Q: What does HSE06 hybrid DFT give for CsH$_2$SI (space group Pmma, #51) (remark: doubtful: it relaxed to a cell whose proportions differ from the given one's by over 8%)?
A: The calculated E$_g$^dir is 4.801 eV and the hole conductivity effective mass (directional harmonic mean) is 1.969 m0.